Computed values

formula; case; theory; remark; Ta 4f7/2 binding energy shift relative to the substrate peak [eV]
clean (100) facet of the cubic polymorph of TaN (distorted structure); "surface Ta atom (bonded to H and 5 N; 0.5 Å below the adsorbate-free surface's top heavy atom) beside reacted EtCOOH (split into C3H5O2 (on Ta) and H (on Ta)), coverage 0.65 per nm²"; RPBE ΔSCF on r²SCAN+rVV10 geometries; "its lab check passed, but had no case like this; the thin slab distorts; the surface is metastable, as it has a lower form; the slab is probably too thin, so it may be 0.4 eV off; other products may be lower"; -0.26